Compound; Symmetry; Functional; Formation energy [eV/atom]
BaRhAsF; P4/nmm, no. 129; DFT-PBE; -1.97
CsAuCl2; R-3m; r2SCAN+rVV10; -1.32
AcMn2GeN; Cmcm, no. 63; DFT-r2SCAN; -0.83
BaZn2Sb2; I4/mmm, no. 139; r2SCAN+rVV10; -0.61